Computed values

[PET-OMat-S (machine-learned potential)] monoclinic Pb6 S5 Se1 (C2/m): bulk modulus = 49 GPa
[PBE+D3(BJ)] monoclinic Bi1 Sb1 Te3 (P2/m): mean spacing of the layers = 10.06 Å